Computed values

Formula  System  Theory  Remark  Energy of the conduction valley at 0.25 of the way from K to H relative to the band edge (undoped host) [eV]  Change on doping in the energy of the conduction valley at 0.25 of the way from K to H relative to the band edge [eV]
2H-stacked WS2 (P63/mmc) in which phosphorus substitutes for 1% of the sulfur atoms (impurity density 3.7×10²⁰ cm⁻³)  bulk layered material, ordered neutral dopants, lattice constants fixed at pristine r2SCAN+rVV10 values, SOC neglected  TASK on r2SCAN+rVV10 geometries  not checked against measurements  0.022  0.001